Q: What does r2SCAN give for monoclinic Sn₂P₂S₆ in Pc (remark: signs depend on the cell's orientation)?
A: The piezoelectric charge constant (d31) is -6.3 pC/N, the piezoelectric charge constant (d32) is -16.1 pC/N, the piezoelectric charge constant (d33) is 64.6 pC/N and the piezoelectric charge constant (d35) is -15.2 pC/N.

Q: What does r2SCAN+rVV10 give for orthorhombic Ba₂ZnS₃ in Pnma (T/K = 600)?
A: The phonon thermal conductivity along the a axis is 0.90 W m⁻¹ K⁻¹, the b-axis lattice thermal conductivity is 1.3 W m⁻¹ K⁻¹ and the κph ∥ c is 0.94 W m⁻¹ K⁻¹.